Simulation summary

[HSE06] CuGeO3 in P21/c, (010) surface, 6.8 Å film: surface energy σ = 0.94 J/m^2
[LDA] SrSn2Ge2 in P-3m1, (10-11) surface, 10.6 Å film (remark: doubtful: it includes the strain energy of another functional's geometry): surface energy σ = 0.62 J/m^2
[MEAM (force field)] (010) MnFe3Co surface in Imm2, No. 44, 3.5 Å thick layer: surface energy σ = 2.08 J/m^2
[vdW-DF] (010) SrPd2Al surface in Pmmn, No. 59, 13.7 Å thick layer (remark: doubtful: it includes the strain energy of another functional's geometry): surface energy σ = 1.03 J/m^2